DFT results

PBEsol run on migration of the complex of substitutional Mn and a vacancy on Ni sites along the Σ3 (111) symmetric tilt grain boundary about [1-10] in CsCl-structured NiAl (remark: not checked against measurements) finished: segregation energy from the same defect in bulk NiAl (negative if bound) = -0.28 eV